Simulation summary

r2SCAN+rVV10 gives the 155Gd Mössbauer spectrum of NaGdSe2 (R-3m) an isomer shift against a source in SmPd3 (Gd) of 0.51 mm/s, a quadrupole coupling (Gd) of 0.86 mm/s, a field gradient Vzz (Gd) of 1.95 ×10²¹ V/m² and a field gradient's asymmetry (Gd) of 0.03.
r²SCAN predicts that tetragonal LaCu2ZnGa (#119) has a colour CIELAB (L*) of 83, a colour CIELAB (a*) of 2, a colour CIELAB (b*) of 8 and a colour CIELAB (C*) of 8.